r²SCAN+U predicts that monoclinic UB$_4$O$_8$ (space group C2/c) (absolute temperature 300 K) has a cubic forces at classical thermal displacements percent of harmonic of 10, a four phonon percent of heat carrying phonons scattering of 3 and a tunnelling percent of conductivity of 4.